formula & symmetry & theory & result \\
\hline
NiBe9 & R-3m & r2SCAN & rigidity modulus 117 GPa; elastic modulus (E) 274 GPa \\
WMo3O12 & Cm & r2SCAN & ρ_calc 5.31 g/cm^3; energy relative to competing phases 43 meV per atom; cohesive energy per atom 5.77 eV/atom \\
LiVCl3 & C2/m & r2SCAN+U+rVV10 & largest atomic magnetic moment 2.48 μ_B; saturation magnetization 0.00 T; energetic preference for ferromagnetism over the lowest-lying alternative ordering -25 meV per magnetic atom \\
MgFeNi6C & F-43m & r2SCAN & average volume per atom 11 A^3/atom \\
YZr2CuGa2 & Cmcm & r2SCAN & formation energy per atom -0.5 eV/atom \\
Li2Mn2OSe2 & I4/mmm & r2SCAN+rVV10 & calculated minimum direct band gap 1.75 eV \\
TbIn4Te5 & R-3m & r2SCAN+rVV10 & formation energy per atom -0.7 eV/atom \\
HfOS & P2_13 & r2SCAN & formation energy per atom -2.8 eV/atom \\